With r2SCAN, we obtain for monoclinic AtBiS (space group P21/m) a calculated VBM–CBM gap of 1.69 eV.
With HSE06+D3, we obtain for rhombohedral BrIPb (space group R-3m) (+2% isotropic strain within the (0001) plane) a calculated VBM–CBM gap of 2.91 eV.
Calculations on trigonal sodium tin arsenide (Na2SnAs2) (space group P-3m1) with PBEsol yield a calculated VBM–CBM gap of 0.00 eV.
Calculations on orthorhombic rhodium germanide (Rh5Ge3) (space group Cmmm) (lattice fixed to that of Rh5Sn3) with r2SCAN yield a calculated VBM–CBM gap of 0.00 eV. As measured, unstrained Rh5Ge3 (Pbam) has a band gap of 0 eV (a metal, no gap).
With HSE06, we obtain for hexagonal diamond Sn (space group P63/mmc) a calculated VBM–CBM gap of 0.00 eV. As measured, Sn (α, Fd-3m) has a band gap of 0.0 eV (300 K).
With r2SCAN-L, we obtain for VFe3 (space group Pm-3m) (+1% uniaxial strain along [111]) (remark: doubtful) a calculated VBM–CBM gap of 0.00 eV.
Calculations on TaCu (space group Pmmn) with LDA yield a calculated VBM–CBM gap of 0.00 eV.
Calculations on hexagonal GeHf2N (space group P63/mmc) (lattice fixed to that of Ti2GeN) with HSE06 yield a calculated VBM–CBM gap of 0.00 eV.
Calculations on orthorhombic ordered AlAs0.75Sb0.25 (space group Pmm2) (at p = 1.5 GPa) with DSH yield a calculated VBM–CBM gap of 1.50 eV.
Calculations on monoclinic HSe2Ta (space group Cm) with HSE06+D3 yield a calculated VBM–CBM gap of 2.38 eV.
Calculations on Mg3BN3 (space group P4/mmm) (+1% biaxial strain in the (001) plane) with revPBE0 yield a calculated VBM–CBM gap of 1.92 eV.
Calculations on Pb3Sn3SeS5 (space group Cm) (-0.75% biaxial strain in the (100) plane) with LDA (remark: doubtful: the gap is so narrow that the bands may be crossed or inverted) yield a calculated VBM–CBM gap of 0.12 eV.